formula & case & method & remark & molecular adsorption energy (negative if bound) [eV] \\
\hline
amorphous SiO$_{2}$ with 4.1 OH per 100 Å² of surface & diethylzinc adsorbed on a full inhibitor layer of (dimethylamino)trimethylsilane (bound by SiMe3(NMe2) + H* → SiC3H9* + C2H7N; 2.8 per nm²), 1.45 nm² periodic slab model & ωB97M-V//r2SCAN+rVV10 & not checked against measurements; one patch of a glass that a learned potential made; the slab has a lower form & -0.63 \\